Task: estimate the optB88-vdW//r2SCAN+rVV10 result for HfCl4 adsorbed on a full inhibitor layer of trimethoxy(propyl)silane (bound by Si(nPr)(OMe)3 → SiC6H15O3* + ½ H2; 1.9 per nm²), less one molecule per cell, on clean ruthenium (0001) surface (1.57 nm² periodic slab model) (remark: not checked against measurements).
Answer: molecular ΔE_ads (negative for binding) -2.84 eV

Q: What does rev-vdW-DF2//r2SCAN+rVV10 give for trichloro(cyclopentadienyl)hafnium adsorbed on a full inhibitor layer of acetic acid (bound by AcOH + OH* → C2H3O2* + H2O; 3.4 per nm²) on amorphous SiO2 with 4.1 OH per nm² (1.45 nm² cell) (remark: not checked against measurements; one patch of a glass that a learned potential made; the slab has a lower form)?
A: The molecular ΔE_ads (negative for binding) is -0.78 eV.

Task: estimate the rev-vdW-DF2//r2SCAN+rVV10 result for RuO4 adsorbed on a-HfO2 (F coverage: 6.7 nm⁻²) (1.19 nm² periodic slab model) (remark: not checked against measurements; one patch of a glass that a learned potential made; the slab has a lower form).
Answer: molecular ΔE_ads (negative for binding) -0.76 eV

Task: estimate the optB88-vdW//r2SCAN+rVV10 result for MoO2Cl2 adsorbed on a full inhibitor layer of benzoic acid (bound by PhCOOH + NH2* → C7H5O2* + NH3; 4.3 per nm²), less one molecule per cell, on amorphous Si3N4 with 4.3 NH2 and 4.3 NH per nm² (1.16 nm² cell) (remark: not checked against measurements; one patch of a glass that a learned potential made; the slab has a lower form).
Answer: molecular ΔE_ads (negative for binding) -0.76 eV

Q: What does HSE06-D3(BJ)//r2SCAN+rVV10 give for isopropoxodimethylaluminium adsorbed on amorphous Al2O3 with 7.2 OH per nm² (1.11 nm² cell) (remark: not checked against measurements; includes a surface proton's move; one patch of a glass that a learned potential made; the slab has a lower form)?
A: The molecular ΔE_ads (negative for binding) is -2.67 eV.

Q: What does RPBE//r2SCAN+rVV10 give for thiophene adsorbed on clean tungsten (110) surface (1.13 nm² periodic slab model) (remark: not checked against measurements)?
A: The molecular ΔE_ads (negative for binding) is -1.32 eV.

Task: estimate the r2SCAN+rVV10 result for Mo(CO)6 adsorbed on a full inhibitor layer of pyridine (bound by pyridine → C5H4N* + ½ H2; 4.6 per nm²), less one molecule per cell, on clean molybdenum (110) surface (1.54 nm² periodic slab model) (remark: not checked against measurements; it binds more strongly between the inhibitors).
Answer: molecular ΔE_ads (negative for binding) -0.51 eV